Simulation summary

Q: What does HSE06 on r²SCAN geometries give for an O atom (bonded to 1 In, 1 Ga and 2 Zn; 3.07 Å from the defect) at an O vacancy (charge +2; the missing O was bonded to 2 In and 1 Zn; nearest metals In at 2.3 Å, In at 2.5 Å, Zn at 2.8 Å, Ga at 2.9 Å and Ga at 3.0 Å) in amorphous 2:1:3 indium-gallium-zinc oxide (remark: such values missed their lab check; a learned potential made the glass)?
A: The ¹⁷O C_Q is 3.50 MHz.

Q: What does LAK on r²SCAN geometries give for an O atom (bonded to 2 In and 1 Ga; 3.22 Å from the defect) at interstitial H (charge -1; as H on metal; nearest metals Ga at 1.7 Å, Zn at 1.8 Å, Ga at 2.7 Å, Ga at 3.1 Å and In at 3.2 Å) in amorphous 2:3:1 indium-gallium-zinc oxide (remark: such values missed their lab check; a learned potential made the glass; usually not the lowest form at this charge)?
A: The ¹⁷O C_Q is 3.79 MHz.

Task: estimate the LAK on r²SCAN geometries result for an O atom (bonded to 1 In and 2 Ga; to 2 In and 2 Ga without the defect; 2.63 Å from the defect) at interstitial H (charge -1; as a hydroxyl; nearest metals In at 2.6 Å, In at 2.8 Å, In at 2.8 Å, In at 2.8 Å and Ga at 2.8 Å) in amorphous indium gallium oxide with an atomic In:Ga ratio of 2:1 (remark: such values missed their lab check; a learned potential made the glass; metals trap two of the electrons, and in HSE06 such forms are almost never as stable as charge +1; includes a lasting rearrangement of the glass).
Answer: ¹⁷O C_Q 4.88 MHz

Task: estimate the r2SCAN result for an O atom (bonded to 3 Ga; 3.45 Å from the defect) at an O vacancy (charge 0; the missing O was bonded to 3 In and 1 Ga; nearest metals Ga at 1.8 Å, In at 2.0 Å, In at 2.0 Å, In at 2.8 Å and In at 3.6 Å) in amorphous indium gallium oxide with an atomic In:Ga ratio of 1:2 (remark: such values missed their lab check; a learned potential made the glass).
Answer: ¹⁷O C_Q 4.71 MHz and ηQ 0.52

Q: What does r2SCAN give for an O atom (bonded to 3 In; 2.69 Å from the defect) at an O vacancy with one H 2.5 Å away (charge -1; as H on metal; the missing O was bonded to 3 In; the metals nearest to the vacant site are In at 1.7 Å, In at 2.0 Å, In at 2.5 Å, In at 3.3 Å and In at 4.0 Å) in amorphous In2O3 (remark: such values missed their lab check; a learned potential made the glass; it may ionize in a larger cell; metals trap two of the electrons, and in HSE06 such forms are almost never as stable as charge +1)?
A: The ¹⁷O C_Q is 3.76 MHz and the ηQ is 0.52.

Task: estimate the HSE06 on r²SCAN geometries result for an O atom (bonded to 1 In and 2 Ga; 3.44 Å from the defect) at interstitial H (charge +1; as a hydroxyl; nearest metals In at 2.5 Å, Ga at 2.6 Å, Zn at 2.6 Å, In at 2.6 Å and In at 2.7 Å) in amorphous In-Ga-Zn oxide (In:Ga:Zn = 3:1:1) (remark: such values missed their lab check; a learned potential made the glass).
Answer: ¹⁷O C_Q 5.49 MHz

Task: estimate the HSE06 on r²SCAN geometries result for an O atom (bonded to 2 In and 2 Zn; 3.41 Å from the defect) at an O vacancy with one H 4.2 Å away (charge -1; as H on metal; the missing O was bonded to 1 In and 2 Ga; the metals nearest to the vacant site are Zn at 1.7 Å, In at 1.8 Å, In at 2.3 Å, In at 2.4 Å and Ga at 3.5 Å) in amorphous 4:1:1 indium-gallium-zinc oxide (remark: such values missed their lab check; a learned potential made the glass; metals trap two of the electrons, and in HSE06 such forms are almost never as stable as charge +1).
Answer: ¹⁷O C_Q 2.78 MHz

Task: estimate the LAK on r²SCAN geometries result for an O atom (bonded to 3 In and 1 Ga; 3.01 Å from the defect) at interstitial H (charge -1; as a hydroxyl; nearest metals Ga at 2.4 Å, In at 2.6 Å, In at 2.7 Å, In at 2.7 Å and In at 3.2 Å) in amorphous 10:1:1 indium-gallium-zinc oxide (remark: such values missed their lab check; a learned potential made the glass; metals trap two of the electrons, and in HSE06 such forms are almost never as stable as charge +1; includes a lasting rearrangement of the glass).
Answer: ¹⁷O C_Q -3.78 MHz

Q: What does HSE06 on r²SCAN geometries give for an O atom (bonded to 2 Ga and 1 Zn; 2.94 Å from the defect) at an O vacancy with one H 3.9 Å away (charge -1; as H on metal; the missing O was bonded to 2 Ga and 1 Zn; the metals nearest to the vacant site are Zn at 1.2 Å, Ga at 1.8 Å, Ga at 2.2 Å, Zn at 3.1 Å and Zn at 3.6 Å) in amorphous In-Ga-Zn oxide (In:Ga:Zn = 1:3:2) (remark: such values missed their lab check; a learned potential made the glass; metals trap two of the electrons, and in HSE06 such forms are almost never as stable as charge +1; includes a lasting rearrangement of the glass)?
A: The ¹⁷O C_Q is 4.46 MHz.

Q: What does r2SCAN give for an O atom (bonded to 3 Ga; 3.12 Å from the defect) at an O vacancy (charge +2; the missing O was bonded to 1 In, 1 Ga and 1 Zn; nearest metals Zn at 2.2 Å, In at 2.4 Å, Ga at 2.7 Å, Ga at 3.2 Å and Ga at 3.8 Å) in amorphous 1:4:1 indium-gallium-zinc oxide (remark: such values missed their lab check; a learned potential made the glass)?
A: The ¹⁷O C_Q is 5.28 MHz and the ηQ is 0.24.

Q: What does r2SCAN give for an O atom (bonded to 1 In and 3 Zn; 2.94 Å from the defect) at an O vacancy with one H 2.9 Å away (charge -1; as H on metal; the missing O was bonded to 1 In and 3 Zn; the metals nearest to the vacant site are Zn at 1.5 Å, Zn at 1.6 Å, Zn at 1.9 Å, In at 2.7 Å and In at 2.9 Å) in amorphous indium zinc oxide with an atomic In:Zn ratio of 1:2 (remark: such values missed their lab check; a learned potential made the glass; metals trap two of the electrons, and in HSE06 such forms are almost never as stable as charge +1)?
A: The ¹⁷O C_Q is -1.07 MHz and the ηQ is 0.80.

Task: estimate the r2SCAN result for an O atom (bonded to 1 Ga and 3 Zn; 2.43 Å from the defect) at an O vacancy with one H 4.2 Å away (charge -1; as H on metal; the missing O was bonded to 1 In and 3 Zn; the metals nearest to the vacant site are Ga at 1.5 Å, In at 1.8 Å, Zn at 2.5 Å, Zn at 2.6 Å and Zn at 3.3 Å) in amorphous 1:1:4 indium-gallium-zinc oxide (remark: such values missed their lab check; a learned potential made the glass; metals trap two of the electrons, and in HSE06 such forms are almost never as stable as charge +1).
Answer: ¹⁷O C_Q 1.21 MHz and ηQ 0.53